* monoclinic HfO2 [P21/c], W on Hf's site next to a vacancy of Hf, charge -3, spin 1/2, about C1 symmetry: HSE06 total hafnium spin population 0.04 electrons, total oxygen spin population 0.23 electrons, total tungsten spin population 0.73 electrons